Computed values

K-Na-In-Al compound KNa3In2Al2 (P-4m2), +1% strain applied along the [110] axis | PBEsol | mean transverse strain: -0.262 %
WReTe4 (tungsten rhenium telluride) (P-6m2) | PBE (remark: doubtful: it includes the strain energy of another functional's geometry) | energy of formation: 0.1 eV/atom